Computed values

Sr2CoNbO6 [Fm-3m] by r²SCAN+U -> crystal density 5.99 g/cm^3, E_hull (compound itself excluded from the hull) -18 meV atom⁻¹
Cs4RuO4 (cesium ruthenium oxide) [C2/m, no. 12] by r²SCAN -> crystal density 5.22 g/cm^3, E_hull (compound itself excluded from the hull) -10 meV atom⁻¹, atomization energy per atom 3.62 eV per atom
Ce2Y2O7 (cerium yttrium oxide) [Fd-3m, no. 227] by r²SCAN -> crystal density 5.93 g/cm^3, E_hull (compound itself excluded from the hull) 173 meV atom⁻¹, atomization energy per atom 6.89 eV per atom
MnP (manganese phosphide) [Pnma, no. 62] by r²SCAN -> crystal density 5.44 g/cm^3, atomization energy per atom 3.86 eV per atom, Fermi-level density of states 0.33 per eV per atom [measured: density = 5.776 g/cm³ (X-ray)]